Ta2W2Re (I4mm)
functional: r²SCAN
formation energy from the elements: -0.22 eV per atom